{"compound": "Ba₃TmRu₂O₉", "space_group": "P6₃/mmc", "method": "r²SCAN", "remark": "without LO-TO splitting", "highest zone-center phonon frequency [cm-1]": 795}